Calculated properties

We ran DFT-PBEsol on the (110) surface of Ir₃InAl₂ (P4/mmm, tetragonal) (4.2 Å thick film) and found that its work function Φ is 4.91 eV. When Ag(Pt) in LaPtPdGa₂ (Cmme, orthorhombic) (1 out of 6) is calculated with optB88-vdW (remark: doubtful: it includes the strain energy of another functional's geometry), the energy of substitution is 1.75 eV.